DFT results

Formula	Space group	Functional	Result
Li$_4$ZnH$_6$	Cc, #9	r2SCAN	electron density-of-states effective mass 4.0 m_e; electron effective density of states (Nc) at room temperature 2e+20 cm^-3; ΔE to next CB 0.01 eV; m$_h$ 1.7 m_e; m$_{dh}$* 5.3 m_e; valence-band effective DOS at room temperature 3.1e+20 cm^-3
Ni$_7$Pt	Fm-3m, #225	r2SCAN	relative change in magnetic moment per unit volumetric strain, (dM/M)/(dV/V) 0.92; bulk modulus −V(∂P/∂V) 214 GPa
Sc$_2$Cu$_3$Si	P6$_3$/mmc, #194	r2SCAN	mean Bader charge on scandium atoms 1.50 e; mean Bader charge on copper atoms -0.72 e; mean Bader charge on silicon atoms -0.84 e
Ca$_2$TeO$_5$	P2$_1$/c, #14	r2SCAN shifted to the HSE06 gap	real part of the refractive index at 589 nm with the electric field 15° off the a axis 1.84; RI at 589 nm (34° from the c axis) 1.86; real part of the refractive index for E ∥ b at 589 nm 1.87
BaPd$_3$In$_5$	Cmcm, #63	r2SCAN	minimum palladium–indium bond distance d$_{min}$ 2.65 Å; minimum barium–palladium bond distance d$_{min}$ 3.64 Å
iridium pentafluoride	C2/c, #15	HSE06	size of the largest magnetic moment inside any iridium atomic sphere 0.89 μB; size of the largest magnetic moment inside any fluorine atomic sphere 0.20 μB
MnFe2Ir	P4/mmm	r2SCAN	saturation magnetic polarisation J$_s$ 0.42 T; Fermi-level spin polarization -66 %
YSc$_4$	I4/mmm, #139	r2SCAN	mean atoms-in-molecules (AIM) basin volume for Y 26.6 Å3; mean atoms-in-molecules (AIM) basin volume for Sc 25.2 Å3
CsMnBi	P4/nmm	r2SCAN+rVV10	shear modulus 11.5 GPa; E-modulus 29.1 GPa; Poisson's ratio σ 0.26; volumetric mass density 6.25 g/cm^3; bulk modulus −V(∂P/∂V) 20.1 GPa; universal anisotropy 1.5
LiTl2Rh3F12	R-3m	r2SCAN	energy separation ΔE to the next valence band 0.07 eV
Co3ErSi2	#74	r2SCAN	width of the hyperbolic region 0.00 eV; average interband contribution to Im(ε) in the 800–2500 nm range 35
Cs2NaAlAs2	Ibam	r2SCAN+rVV10 shifted to the HSE06 gap	theoretical onset energy in excess of the band gap E$_g$ 0.31 eV; direct absorption edge (α = 10 μm⁻¹) 2.76 eV; linear absorption coefficient (direct transitions, 589 nm) 0.00 per μm; photovoltaic efficiency limit of a 0.5 μm film from direct optical transitions 13.0 %
W$_2$CrMn$_3$	R-3m, #166	r2SCAN	mean atoms-in-molecules (AIM) basin volume for W 16.8 Å3; mean atoms-in-molecules (AIM) basin volume for Cr 10.7 Å3; mean atoms-in-molecules (AIM) basin volume for Mn 11.3 Å3
TiTaMoCo	P4mm	r2SCAN	largest sphere-integrated spin magnetic moment 1.32 μB
Y$_2$MgSe	R-3m, #166	r2SCAN+rVV10	theoretical VBM–CBM gap 0.00 eV
CsMnFeCl$_6$	P312, #149	r2SCAN+U+rVV10	Cl quadrupolar coupling magnitude 17.2 MHz; frequency of the uppermost Cl NQR line 9.65 MHz